Simulation summary

GGA-PBEsol run on Co4ZnGa3 (space group P4/mmm) finished: K_0 = 197 GPa
GGA-PBEsol run on C₄H₂₄Cl₂N₈NiO₈S₄ (space group P-1, #2) finished: max. atomic spin moment m_s = 1.536 μ_B
HSE run on Lu₂S₂Te (space group Immm, #71) finished: cell volume per atom = 28.5 Å^3/atom
GGA-PBEsol run on Cs₂ZrI₃Cl₃ (space group Fmm2, #42) finished: cell volume per atom = 37.9 Å^3/atom
GGA-PBEsol run on Cr₃Re₄ (space group I4/mmm, #139), +0.75% shear deformation between [100] and [001] finished: density of states within about 0.2 eV of the Fermi energy = 1.098 states/eV per atom, strain energy = 0.332 meV atom⁻¹, τ_shear = 1.089 GPa
r²SCAN run on Ag₃Ru₄ (space group R-3m, #166), biaxial ε_∥ = +2%, (0001) plane finished: out-of-plane strain normal to (0001) = -1.296 %
PET-OMat-S (machine-learned potential) run on Zr₄RhMn (space group I422, #97) finished: cell volume per atom = 19.6 Å^3/atom
SCAN+rVV10 run on WPtGe (space group Pnma, #62), in the unit cell of TiPtGe finished: density of states within about 0.4 eV of the Fermi energy = 0.479 states/eV per atom
PET-OMat-S (machine-learned potential) run on Ca₂Pd₄As₃Sb (space group P-4m2, #115) finished: second-order elastic constant C44 = 17.78 GPa, Voigt-Reuss-Hill Poisson ratio ν_VRH = 0.406, longitudinal acoustic velocity (polycrystalline average) = 3.929 km s⁻¹, transverse elastic wave velocity in the polycrystal = 1.563 km s⁻¹, Debye temperature derived from elastic moduli = 193.2 K
LAK run on Sr₂Rh₂Pt (space group Immm, #71) finished: density of states within about 0.2 eV of the Fermi energy = 0.698 states/eV per atom
GGA-PBEsol run on HgS (space group P42/mnm) finished: E − E(P3m1) = 27.28 meV atom⁻¹
rev-vdW-DF2 run on ruthenium tetroxide (space group C2/c, #15), at 3 GPa (remark: doubtful) finished: orientationally averaged effective hole mass (harmonic average) = 1.909 m_e
LDA run on PtMoS₄ (space group C2/m, #12) finished: density of states within about 0.2 eV of the Fermi energy = 0.522 states/eV per atom
WC run on FeAu (space group R-3m, #166), NSP calculation finished: cell volume per atom = 14.0 Å^3/atom
r²SCAN run on Nb₄Co₄SiGe₃ (space group P-43m, #215) finished: calculated smallest valence-to-conduction band gap at the same k-point = 1.586 eV
PBEsol+DMFT run on Ta₂FeSi₂ (space group P4/mbm, #127) finished: largest local d moment surviving at long times in the paramagnet = 0.120 μ_B, highest instantaneous on-site magnetic moment of the d electrons = 1.693 μ_B, quasiparticle mass enhancement = 1.104
r2SCAN+D3(BJ) run on Al₅N₂As₂Sb (space group R3m, #160) (remark: doubtful: it includes the strain energy of another functional's geometry) finished: ΔE_f = -0.42 eV atom⁻¹
HSE run on MnPdSeS3 (space group Cm) finished: max. atomic spin moment m_s = 3.491 μ_B
rVV10 run on Mo₄SiC₂P (space group P-6m2, #187) finished: ΔE_f = -0.09 eV atom⁻¹
r²SCAN run on ordered Sn₀.₆Si₀.₄ (space group R-3m, #166), at 1.5 GPa finished: relative volume variation = -2.464 %
PET-OMAD-S (machine-learned potential) run on CaLaAuCu (space group F-43m, #216) finished: K_0 = 58 GPa
r²SCAN run on Co₃Si (space group P6₃/mmc, #194), -1.5% uniaxial strain parallel to [1-100] finished: average transverse strain = 0.395 %
HSE run on Cd2Pb4Se3S3 (space group P1), on the lattice of Cd2Hg4Se3S3 finished: calculated smallest valence-to-conduction band gap at the same k-point = 1.883 eV
EAM (force field) run on mu-Ta₇Co₆, +3% uniaxial strain parallel to [0001] finished: strain energy = 7.399 meV atom⁻¹, uniaxial tensile stress (negative in compression) = 5.301 GPa